DFT results

Within BEEF-vdW, Mg2MnSe3 (space group Imm2, No. 44) (pressure: 4 GPa) is found to have an electron effective mass of 1.65 m0.

PdSe2F2 (space group P-1) was studied in r²SCAN+rVV10, where its hole conductivity effective mass (directional harmonic mean) equals 0.683 m0.

Ag2HgSnSTe3 (space group Cm, No. 8) (-0.8% equibiaxial strain in (010)) was studied in GW (G0W0 from r²SCAN) (remark: doubtful), where its calculated band gap equals 0.22 eV.

Cu2CoAl4 (space group P4/mmm) was studied in MACE-MPA-0 (machine-learned potential), where its polycrystalline shear modulus in the Voigt-Reuss-Hill approximation equals 55.62 GPa, its E_VRH equals 146.2 GPa, its elastic stiffness c11 equals 229.8 GPa, its elastic stiffness c12 equals 55.30 GPa, its elastic stiffness c13 equals 98.99 GPa and its elastic stiffness c33 equals 214.1 GPa.

FeCu (space group P4/mmm, No. 123) was studied in MACE-MPA-0 (machine-learned potential), where its elastic stiffness c44 equals 97.54 GPa, its VRH Poisson's ratio equals 0.339, its polycrystalline P-wave velocity equals 5.162 km/s, its speed of sound (shear waves, polycrystal) equals 2.550 km/s and its Debye temperature Θ_D from the average sound velocity equals 372.6 K.

Au4CoSn2S7 (space group C2, No. 5) was studied in PBEsol+DMFT (remark: not the ground state), where its calculated band gap equals 1.59 eV.

Within PBEsol, Ca2MnS3 (space group C2/m) (at 6 GPa) is found to have an atomic volume of 18.7 Å3/atom.

Within vdW-DF2, AgInS2 (space group R-3m, No. 166) (pressure: 16 GPa) is found to have a density of states within about 0.2 eV of the Fermi energy of 0.169 states/eV per atom and a mean carrier speed at the Fermi energy of 3.156 10⁵ m/s.